DFT results

Within PBEsol, mercury at the indium position (site 4 of 5) in GaIn7P6Sb2 (#8) (1/14 substitution) is found to have a substitution energy of 0.97 eV. Within r2SCAN, rhodium at the germanium position in lithium niobate-type zinc metagermanate (12.5% Rh substitution) is found to have a lattice constant a of 5.034 Å, a lattice constant c of 13.12 Å, a mean distance from the doped site to its 6 nearest neighbours of 1.993 Å and a change in volume per atom of 1.257 %. MgSc2Zn (#123) was studied in HSE06, where its density of states within about 0.2 eV of the Fermi level equals 0.677 states/eV per atom. Within PBEsol, Sb substituting for Ga in Ti2GaN (P63/mmc) (1 in 8) is found to have a density of states within about 0.4 eV of the Fermi level of 0.455 states/eV per atom. Within MACE-MPA-0 (machine-learned potential), the (100) surface plane of AlFeNi4 (#12) (film 7.6 angstroms in thickness) is found to have a surface energy of 2.53 J/m2. Within optB86b-vdW, Pt2ScSrZn (#119) is found to have a density of states within about 0.2 eV of the Fermi level of 0.497 states/eV per atom. The (010) surface plane of Ga2Rh2Sr (#70) (film 5.2 angstroms in thickness) was studied in PBEsol, where its work function equals 3.93 eV. Within BEEF-vdW, Ge14Sb2Se19 (R3) (far pair) (remark: doubtful: it includes the strain energy of another functional's geometry) is found to have an interaction energy of the pair (negative for attraction) of -0.487 eV. The (110) surface plane of IrTaZn2 (#216) (film 8.7 angstroms in thickness) was studied in r2SCAN+SOC, where its work function equals 4.66 eV. A neutral Sr-on-La antisite (site 1 of 2) in SrLa2ZrO6 (R3) (70-atom cell) was studied in r2SCAN, where its mean outward shift of the defect site's first shell of neighbours equals 0.086 Å and its largest shift of a host atom equals 0.089 Å. Within PBEsol, Ge substituting for As in AlAs (P42/mnm) (1 in 16) is found to have a substitution energy of 1.81 eV. A neutral Pt vacancy (9-fold site) in Pt2GeSi2 (P-1) (30-atom cell, from the pure elements) was studied in PET-OMAD-S (machine-learned potential), where its defect formation energy equals 2.45 eV. Within r2SCAN+SOC, CGe6Si2Sn (#8) (remark: doubtful: it includes the strain energy of another functional's geometry) is found to have an energy of mixing from SnSi8C and SnGe8C in the Cm structure of 9.000 meV/atom. Within HSE06, BaCuLaS2Se (#63) is found to have a calculated widest gap near the Fermi level of 2.157 eV and a calculated gap between filled and empty levels of 2.157 eV. Within r2SCAN+rVV10, tellurium at the indium position (site 1 of 2) in monoclinic indium vanadate (#12) (12.5% Te substitution) is found to have a net spin moment of the cell of 1 μB and a largest spin moment on one atom of 0.149 μB. Within HSE06, La substituting for Sr (7-fold site) in SrCu (Pnma) (1 in 16) is found to have a substitution energy of -0.02 eV.